Simulation summary

Compound & Space group & Theory & Remark & Energy of mixing from GaAlO3 and GaInO3 in the R-3 structure [meV/atom] \\
\hline
Al$_{3}$Ga$_{4}$InO$_{12}$ & #146 & LDA & doubtful: it includes the strain energy of another functional's geometry & 30.64 \\